Simulation summary

We ran PBEsol on r2SCAN+rVV10 geometries on a slab model of the tetragonal Hf$_{0.5}$Zr$_{0.5}$O$_{2}$ (101) surface (P42/nmc, free-standing, 6 cation layers) (indexed on a 3.6 × 3.6 × 5.2 Å cell, Hf and Zr in alternate planes, with 2 H2O taken up on each face, doped with 1 Ti for Hf per 45 Å² cell, dopants in the middle layers) (remark: not checked against measurements; the doped film is only metastable) and found that its E$_{sol}$ (from rutile TiO$_{2}$, releasing m-HfO$_{2}$) is 0.144 eV per Ti.
When a free-standing ZrO$_{2}$ slab (parent phase: polar orthorhombic Pca21, orientation: (010), cation layers: 6) (polarization along c, 2×1 supercell, unpassivated, 1 Ti on Zr sites per 54 Å², in the central layers) is calculated with PBEsol on r2SCAN+rVV10 geometries (remark: not checked against measurements), the E$_{sol}$ (from rutile TiO$_{2}$, releasing m-ZrO$_{2}$) is 0.052 eV per Ti and the magnitude of the dopant-induced change in the vacuum potential step across the slab is 0.19 eV.